DFT results

r2SCAN run on rhombohedral Ca-La-Mg compound CaLa₃Mg₅ in #148 finished: volume = 30.6 Å³/atom